Calculations on pentavanadium trisilicide (V5Si3) (space group I4/mcm) with DFT-r2SCAN yield a number of 3d electrons per vanadium atom in filled states of 4.1, a band center ε_3d − EF of occupied V states of -1.81 eV, a number of 3p electrons per silicon atom in filled states of 3.1 and a band center ε_3p − EF of occupied Si states of -3.74 eV.